Calculated properties

crystal & case & functional & remark & thermodynamic threshold (T = 0 K) [eV] \\
\hline
gas-phase dissociative electron attachment e⁻ + SeMe(NEt2) → SeMe + NEt2⁻ & - & B2GP-PLYP-D3(BJ)//ωB97X-D3(BJ) & not checked against measurements & 1.32 \\
the gas-phase ion-pair formation e⁻ + (SiCl3)2O → SiCl3OSiCl2⁺ (rearranged) + Cl⁻ + e⁻ & parent molecule: hexachlorodisiloxane & CCSD(T)//ωB97X-D3(BJ) & not checked against measurements & 8.45 \\
gas-phase dissociative ionization e⁻ + Ti(SiH3)(NMe2)3 → Ti(SiH3)(NMe2)2⁺ (rearranged) + NMe2 + 2 e⁻ & - & B2GP-PLYP-D3(BJ)//ωB97X-D3(BJ) & not checked against measurements; a ground state's spin is unsure & 9.96 \\
the gas-phase ion-pair formation e⁻ + P(NH2)(NHtBu)2 → P(NH2)(NHtBu)⁻ + NHtBu⁺ (rearranged) + e⁻ & - & B2GP-PLYP-D3(BJ)//ωB97X-D3(BJ) & not checked against measurements & 7.70 \\
gas-phase dissociative electron attachment e⁻ + Co(CO)2(NO)(SMe2) → Co(CO)2(SMe2)⁻ + NO & - & PBE0-D3(BJ)//ωB97X-D3(BJ) & not checked against measurements; the double hybrid and the other functionals disagree & 1.13 \\
gas-phase dissociative electron capture by [MgF$_{2}$]2 to give MgF$_{2}$ and the MgF$_{2}$⁻ anion & - & CCSD(T)//ωB97X-D3(BJ) & not checked against measurements & 1.91 \\
appearance of SiCl(thf)⁺ from gas-phase SiCl$_{2}$(thf) by electron impact, with neutral Cl and 2 electrons as the other products & thf: tetrahydrofuran & CCSD(T)//ωB97X-D3(BJ) & not checked against measurements & 10.00 \\
gas-phase dissociative electron attachment e⁻ + InCl(NMe3) → In(NMe3)⁻ (as loosely held pieces) + Cl & - & CCSD(T)//ωB97X-D3(BJ) & not checked against measurements & 4.55 \\
gas-phase dissociative electron attachment e⁻ + TaCl4(NHMe) → TaCl4⁻ + NHMe & - & CCSD(T)//ωB97X-D3(BJ) & not checked against measurements; a ground state's spin is unsure & 1.71 \\
gas-phase ion-pair formation e⁻ + Zr(OMe)4(PH3) → Zr(OMe)4⁻ + PH3⁺ + e⁻ & - & ωB97M-V//ωB97X-D3(BJ) & not checked against measurements & 10.45 \\
the gas-phase dissociative electron attachment e⁻ + Pd(O2CH)2 → Pd(O2CH) + O2CH⁻ & - & CCSD(T)//ωB97X-D3(BJ) & not checked against measurements & 0.09 \\
gas-phase dissociative ionization e⁻ + WCl4(OiPr)2 → WCl4(OiPr)⁺ + OiPr + 2 e⁻ & - & B2GP-PLYP-D3(BJ)//ωB97X-D3(BJ) & not checked against measurements & 10.95 \\
the gas-phase ion-pair formation e⁻ + SbMe2(NEt2) → SbMe(NEt2)⁺ + CH3⁻ + e⁻ & - & PBE0-D3(BJ)//ωB97X-D3(BJ) & not checked against measurements & 8.67 \\
gas-phase dissociative electron attachment e⁻ + Ti(NCO)(NMe2)3 → Ti(NMe2)3 + NCO⁻ & - & B2GP-PLYP-D3(BJ)//ωB97X-D3(BJ) & not checked against measurements & 1.74 \\
gas-phase dissociative ionization e⁻ + Cu(nacnac)(N2) → Cu(nacnac) + N2⁺ + 2 e⁻ & nacnac: N,N'-dimethyl-2,4-pentanediiminato & B2GP-PLYP-D3(BJ)//ωB97X-D3(BJ) & not checked against measurements & 16.20 \\
free-molecule process NbCl$_{5}$(thf) + e⁻ → NbCl$_{4}$(thf)⁺ + Cl⁻ + e⁻ & thf: tetrahydrofuran & PBE0-D3(BJ)//ωB97X-D3(BJ) & not checked against measurements & 6.44 \\
gas-phase dissociative ionization e⁻ + ZnEt2(AsH3) → ZnEt2⁺ + AsH3 + 2 e⁻ & - & CCSD(T)//ωB97X-D3(BJ) & not checked against measurements & 8.31 \\
gas-phase dissociative electron attachment e⁻ + HNsBu2 → NsBu2⁻ + H & parent molecule: di-sec-butylamine & CCSD(T)//ωB97X-D3(BJ) & not checked against measurements & 3.02 \\
the gas-phase dissociative ionization e⁻ + FeCp(SiH3)(CO)2 → Fe(SiH3)(CO)2⁺ (rearranged) + Cp + 2 e⁻ & - & r2SCAN-D4//ωB97X-D3(BJ) & not checked against measurements; the double hybrid and the other functionals disagree & 11.95 \\
gas-phase dissociative ionization e⁻ + ScH(iPr)2 → ScH(iPr) + iPr⁺ + 2 e⁻ & - & PBE0-D3(BJ)//ωB97X-D3(BJ) & not checked against measurements & 9.96 \\
gas-phase dissociative ionization e⁻ + Mo(vtms)(CO)5 → Mo(CO)5 + SiMe3(vinyl)⁺ + 2 e⁻ & vtms: vinyltrimethylsilane & B2GP-PLYP-D3(BJ)//ωB97X-D3(BJ) & not checked against measurements & 10.54 \\
gas-phase dissociative electron attachment e⁻ + LaPhCl2 → LaPhCl⁻ (rearranged) + Cl & - & CCSD(T)//ωB97X-D3(BJ) & not checked against measurements; spin-contaminated & 4.17 \\
gas-phase dissociative electron attachment e⁻ + Y(NH2)(NEtMe)2 → Y(NEtMe)2⁻ + NH2 & - & PBE0-D3(BJ)//ωB97X-D3(BJ) & not checked against measurements & 3.40 \\
gas-phase dissociative electron attachment e⁻ + SbMe2Ph → SbMe2 + Ph⁻ & - & B2GP-PLYP-D3(BJ)//ωB97X-D3(BJ) & not checked against measurements & 1.96 \\